Calculated properties

| Compound | Symmetry | Method | b-axis refractive index at 589 nm | 589 nm refractive index for polarization 42° off the c-axis | 589 nm refractive index along an indicatrix axis inclined at 21° to a |
|---|---|---|---|---|---|
| InBa2F8 | C2/m, #12 | r2SCAN shifted to the HSE06 gap | 1.68 | 1.96 | 2.33 |